Simulation summary

* FMnN in No. 31, [001] axis strained uniaxially by +1%: PBEsol longest distance from F to its first shell of neighbours 2.183 Å, mean transverse strain -0.195 %
* CuF4Na2 in No. 14, (100) in-plane biaxial strain of -1.5%: PBEsol longest distance from F to its first shell of neighbours 1.929 Å, strain normal to the (100) plane 1.283 %
* F3I in No. 36: rev-vdW-DF2 longest distance from F to its first shell of neighbours 2.266 Å
* Cu2F5Li in No. 63, [001] axis strained uniaxially by +2.4%: PBEsol longest distance from F to its first shell of neighbours 2.129 Å, mean transverse strain -0.575 %
* InOF in Fddd: PBE longest distance from F to its first shell of neighbours 2.155 Å
* BrCsF2Tl in No. 44, [001] axis strained uniaxially by +2%: PBE longest distance from F to its first shell of neighbours 2.254 Å, mean transverse strain -0.579 %